Calculated properties

- bulk diffusion of Th in fcc Ir: r2SCAN meta-GGA (remark: this method missed its lab check) Em of the Th–vacancy complex on Ir sites 2.54 eV